Computed values

Task: estimate the r²SCAN result for Ga2Ta3N in P4_132 (face: (1 1 0)).
Answer: surface energy of the most stable (110) termination 1.48 J m⁻² and electron work function ϕ of the (110) facet in its energetically favoured termination 4.66 eV

Task: estimate the r2SCAN+rVV10 result for LiEr3In4 in P4/mmm (face: (1 1 0)).
Answer: surface energy of the most stable (110) termination 0.98 J m⁻² and electron work function ϕ of the (110) facet in its energetically favoured termination 3.71 eV

Task: estimate the r²SCAN result for ScMo in P4/nmm (face: (1 1 0)).
Answer: surface energy of the most stable (110) termination 1.71 J m⁻²